DFT results

LAK ΔSCF on r2SCAN geometries run on amorphous InGaZnO4 (a-InGaZnO4), In atom (with a share of the trapped electrons; neighbours O at 2.16, 2.35, 2.35 and 2.64 Å; nearest metal Ga at 3.28 Å; 3.98 Å from the defect) at interstitial H (charge -1; as a hydroxyl; nearest metals In at 2.4 Å, Zn at 2.5 Å, Ga at 2.6 Å, Zn at 2.9 Å and In at 3.0 Å) (remark: not checked against measurements; a learned potential made the glass; the structure isn't a minimum in HSE06; it may ionize in a larger cell; metals trap two of the electrons, and in HSE06 such forms are almost never as stable as charge +1; without the cell's charged background, about 0.2 eV higher per unit of positive charge) finished: In 3d binding energy relative to the average for indium in the defect-free film = -0.74 eV